## ZnAg2Pt6 [Fmmm, orthorhombic]
r2SCAN results
formation energy: -0.12 eV per atom

## ordered PbS0.25Se0.75 [Pmm2, orthorhombic]
SCAN+rVV10 results
remark: doubtful: it includes the strain energy of another functional's geometry
formation energy: -0.57 eV per atom

## Nb2Co3Al [P63/mmc]
PBEsol results
formation energy: -0.33 eV per atom

## CaZnPtGe2 [I-4m2]
PET-OMat-S (machine-learned potential) results
formation energy: -0.55 eV per atom

## BaZnGa [Pnma]
PBEsol results
formation energy: -0.34 eV per atom

## CdPb3SeTe3 [Amm2, orthorhombic]
r2SCAN results
formation energy: -0.52 eV per atom

## ordered Sn0.5Ge0.5 [Pmma, orthorhombic]
PBEsol results
formation energy: 0.06 eV per atom

## Ni2CoV3Si3 [P3m1, trigonal]
r2SCAN results
formation energy: -0.08 eV per atom

## Sn2Ni3Cu3 [Pm, monoclinic]
MACE-MPA-0 (machine-learned potential) results
formation energy: -0.09 eV per atom

## Hf5S7Se3 [Cm], sheet, 1 layer
PET-OMat-S (machine-learned potential) results
remark: doubtful: it includes the strain energy of another functional's geometry
formation energy: -1.52 eV per atom

## NbCuK2Se4 [Fddd, orthorhombic]
HSE06 results
formation energy: -1.07 eV per atom

## NiCu3TeSe3 [R3m, rhombohedral]
AM05 results
formation energy: 0.03 eV per atom

## VTiW2O8 [Imm2, orthorhombic]
PBEsol results
formation energy: -2.36 eV per atom

## ordered Zr0.25Ti0.75AuIn2 [I4/mmm, tetragonal]
PBEsol results
formation energy: -0.31 eV per atom

## AlAgYLa [F-43m, cubic]
r2SCAN results
formation energy: -0.35 eV per atom

## Cu15In4 [P4/mmm]
r2SCAN results
formation energy: 0.08 eV per atom

## Cu5ScY4 [P4/mmm, tetragonal]
MACE-MPA-0 (machine-learned potential) results
formation energy: -0.24 eV per atom

## Ti4MoIr3 [I4/mmm]
PET-OMAD-S (machine-learned potential) results
formation energy: -0.78 eV per atom

## Zr2TaS6 [C2/m]
rVV10 results
formation energy: -1.49 eV per atom

## CuNi7Co6 [P3m1, trigonal]
AM05 results
remark: doubtful: it includes the strain energy of another functional's geometry
formation energy: 0.01 eV per atom

## ZnRh3Nb2 [P4/mmm, tetragonal]
HSE06 results
remark: doubtful: it includes the strain energy of another functional's geometry
formation energy: -0.58 eV per atom

## Rh5W [P-62m, hexagonal]
HSE06 results
remark: doubtful: it includes the strain energy of another functional's geometry
formation energy: -0.22 eV per atom

## NiPtCo4Fe6 [P4mm, tetragonal]
PBEsol results
formation energy: -0.02 eV per atom

## GeCr2VSe2S4 [P1, triclinic]
BEEF-vdW results
remark: doubtful: it includes the strain energy of another functional's geometry
formation energy: -0.54 eV per atom

## C-type Gd2O3
SevenNet-0 (machine-learned potential) results
formation energy: -3.52 eV per atom
experiment: formation enthalpy = -1819.6 kJ/mol (298.15 K)

## W2V2TaSi10 [I4/mmm, tetragonal]
r2SCAN results
formation energy: -0.36 eV per atom

## AlCu5 [P-62m, hexagonal]
rVV10 results
remark: doubtful: it includes the strain energy of another functional's geometry
formation energy: -0.11 eV per atom

## Sn4ZnAlIn4Mg2 [I222, orthorhombic]
HSE06 results
remark: doubtful: it includes the strain energy of another functional's geometry
formation energy: 0.02 eV per atom

## ZrCu3 [P63/mmc]
MS0 results
remark: doubtful: it includes the strain energy of another functional's geometry
formation energy: -0.13 eV per atom

## PdCa6Sb2 [P-62m, hexagonal]
LAK results
formation energy: -0.71 eV per atom

## Zn3CoTi4 [P4/mmm, tetragonal]
PBEsol results
formation energy: -0.25 eV per atom

## ordered Zr0.5Ti0.5PtSe3Te [Cm, monoclinic]
rev-vdW-DF2 results
formation energy: -0.76 eV per atom